Computed values

At the r2SCAN+rVV10 level, t-ZrO2:Ba (P42/nmc) with 3.12% Ba on the cation sublattice and 1.56% charge-compensating V_O on the O sublattice (unstressed, disorder represented by a single Zr31BaO63 quasirandom cell) (remark: this method missed its lab check) shows an energy relative to the polar orthorhombic Pca2_1 phase of 27.5 meV per formula unit.
According to GGA-PBEsol, Sn-substituted Pbca HfO2 (antipolar orthorhombic), Sn/(all cations) = 6.25% (unstressed, disorder represented by a single Hf30Sn2O64 quasirandom cell) (remark: not checked against measurements) has an energy relative to the polar orthorhombic Pca2_1 phase of -15.4 meV per formula unit.
According to r²SCAN, tetragonal (P42/nmc) ZrO2 with In on 3.12% of the cation sites and Ta on 3.12% of the cation sites (stress-free, one quasi-random Zr30InTaO64 cell) (remark: the same calculation in r2SCAN+rVV10 missed its lab check) has an energy relative to the polar orthorhombic Pca2_1 phase of 31.9 meV per formula unit.
According to GGA-PBEsol, monoclinic (P21/c) HfO2 with Zr on 25% of the cation sites (stress-free, one quasi-random Hf24Zr8O64 cell) (remark: not checked against measurements) has an energy relative to the polar orthorhombic Pca2_1 phase of -58.5 meV per formula unit.